DFT results

Crystal & Space group & Case & Functional & Remark & Result \\
\hline
MgAg$_{2}$TiS$_{4}$ (magnesium silver titanium sulfide) & I$\bar{4}$ & (100) surface plane, 8.5 Å film & HSE06 & - & theoretical lowest direct band-gap energy E$_{dir}$ 2.208 eV \\
LiMnF4 & P21/c & (010) surface, 11.6 Å film & r2SCAN & - & CBM depth below vacuum 5.84 eV \\
Ti4InC2P & P-6m2 & Ta substituting for Ti (site 2 of 2), 1 in 16 & PBEsol & - & electronic DOS in a window of about ±0.4 eV centered on the Fermi energy 0.459 states/eV per atom \\
GdCu$_{2}$O$_{4}$ (gadolinium copper oxide) & I4$_{1}$/a & - & PBEsol & - & a 5.662 Å; lattice constant c 9.575 Å \\
Cs2NaAlF6 & Fm-3m & neutral F vacancy, 40-atom cell, from the pure elements & PBEsol & - & energy of formation 6.56 eV \\
CsRbMg$_{2}$P$_{2}$ (cesium rubidium magnesium phosphide) & P4mm & - & TASK & doubtful & direction-averaged hole mass m$_{h}$ (harmonic mean) 0.900 m0 \\
Ru$_{2}$Co$_{3}$ intermetallic & Immm & (001) surface plane, 12.6 Å film & r²SCAN+rVV10 & - & work function Φ 4.32 eV \\
In$_{3}$Bi$_{3}$Se$_{8}$ (indium bismuth selenide) & R$\bar{3}$m & - & HSE06 & - & electronic DOS in a window of about ±0.4 eV centered on the Fermi energy 0.216 states/eV per atom \\